Simulation summary

| Compound | Space group | System | Theory | Remark | Result |
|---|---|---|---|---|---|
| rock-salt CdTe | - | (111) in-plane biaxial strain of -1.5% | DFT (PBEsol) | - | D(E) averaged from about 0.2 eV below to about 0.2 eV above E_F 0.457 states/eV per atom; average electron speed at the Fermi level 6.049 10⁵ m/s; energy relative to the unstrained structure 2.738 meV per atom; average of the two in-plane principal stresses (tension taken as positive) -1.081 GPa |
| NbNO5 | P4/nmm | - | DFT (r2SCAN) | - | B_0 146 GPa |
| C7H7IN2O | No. 2 | at 2 GPa | HSE06+D3 | - | V/N 10.2 Å^3/atom |
| SnZn6S7 | No. 160 | - | DFT (r2SCAN) | - | heat of formation -0.84 eV/atom |
| Pt4Ru5 | No. 139 | - | DFT (LDA) | doubtful: the k-mesh, or the interpolation on it, may be too coarse | D(E) averaged from about 0.2 eV below to about 0.2 eV above E_F 1.188 states/eV per atom |
| C4H3F2N | Pbca | at 3 GPa | GW (G0W0@r2SCAN) | - | calculated bandgap energy 5.80 eV |
| HgZn4S2Te3 | Cm | -1.5% biaxial strain in the (001) plane | CHGNet 0.3.0+D3(BJ) (machine-learned potential) | - | energy relative to the unstrained structure 0.783 meV per atom; average of the two in-plane principal stresses (tension taken as positive) -0.333 GPa |
| Cs2Ag2HfSe4 | No. 21 | - | hybrid DFT (HSE06) | - | calculated bandgap energy 2.74 eV |
| Ti3WN6 | No. 36 | - | hybrid DFT (HSE06) | - | calculated bandgap energy 1.85 eV |
| Mn4PtNi5 | No. 12 | - | DFT (PBEsol) | - | D(E) averaged from about 0.2 eV below to about 0.2 eV above E_F 0.733 states/eV per atom; spin polarisation of the electronic states near the Fermi level 9.11 %; maximum local spin moment 3.375 Bohr magnetons |
| Fe5MnPd4 | Cmmm | - | MACE-MPA-0 (machine-learned potential) | - | lowest Γ-point phonon frequency excluding acoustic modes (imaginary reported as negative) 90.52 cm^-1 |
| SnW3S3Se5 | No. 156 | - | TPSS | doubtful: it includes the strain energy of another functional's geometry | heat of formation -0.43 eV/atom |
| Hf3MoC4 | No. 139 | - | PET-OMAD-S (machine-learned potential) | without LO-TO splitting | highest Γ-point phonon frequency 652 cm^-1 |
| Ag2HgGeS2Te2 | C2 | - | DFT (PBEsol) | - | configurational energy (Fmm2 ordering taken as zero) -4.538 meV per atom |
| Pb6Cd4Se4TeS5 | Pm | -3% uniaxial strain along [100] | DFT (r2SCAN) | - | calculated lowest direct band-gap energy E_dir 0.553 eV |
| Zr4Fe2Pt2SbAs3 | C2 | -4.5% biaxial strain in the (100) plane | DFT (r2SCAN) | - | distance from arsenic to the furthest atom in its first coordination sphere 3.133 Å; out-of-plane strain ε_⊥ for the (100) orientation 4.457 % |